DFT results

Task: estimate the DD-PBE0 on HSE06 geometries result for W incorporated on the Hf sublattice (W$_{\mathrm{Hf}}$) in m-HfO$_2$ (charge -1, spin 3/2, about C1 symmetry, nucleus: Hf with 7 O at 2.05 to 2.26 Å, 3.37 Å from the atom with the most spin) (remark: hardly checked against measurements for such a metal; the isotropic part lacks core polarization).
Answer: A$_{iso}$(¹⁷⁷Hf) 5.28 MHz and ¹⁷⁷Hf dipolar HFC A$_{dip}$ (A∥ = A$_{iso}$ + 2A_dip) -0.14 MHz